First-principles data

DFT-LDA gives an atomically thin sheet of GeAs₂Te₄ (space group R3̄m) (2 layers) an electron affinity of 4.5 eV. r²SCAN gives a (001)-oriented ScWN₃ surface (space group P2₁/m) (7.5 Å film) an electron affinity of 3.3 eV. DFT-LDA gives a (100) slab of CaBi₂F₈ (about 8 Å thick (on the ordered crystal's own axes)) an electron affinity of 4.6 eV. r2SCAN+rVV10 gives a (100)-oriented KMoPO₅Cl surface (space group P4/nmm) (6.4 Å film) an electron affinity of 3.5 eV. HISS predicts that the (100) surface of CsAlCl4 (space group Pnma) (11.6 Å film) has an electron affinity of 1.4 eV. DFT-LDA gives a (112̄0)-oriented Ge₂SeTe surface (space group R3m) (4.1 Å film) an electron affinity of 4.2 eV. vdW-DF-cx predicts that a (100)-oriented Ba₂CdB₂O₆ surface (space group C2/m) (12.7 Å film) has an electron affinity of 1.8 eV. r2SCAN+D3(BJ)-ATM+SOC gives a (110)-oriented Ga₂AlN₃ surface (space group C222₁) (8.5 Å film) an electron affinity of 5.7 eV. GGA-PBEsol gives a (0001)-oriented α-Ga₂O₃ surface (9.0 Å film) an electron affinity of 4.1 eV. In the lab, Ga2O3 (β) shows an electron affinity of 4 eV (bulk). WC gives a (010)-oriented Sc₂Te₃ surface (space group P2₁/m) (10.1 Å film) an electron affinity of 4.5 eV. HSE gives a (010)-oriented MgZn₃SeTe₃ surface (space group Cm) (6.4 Å film) an electron affinity of 3.1 eV. HISS predicts that an atomically thin sheet of Li₂HfCl₆ (space group R3̄) (1 layer) has an electron affinity of 3.3 eV.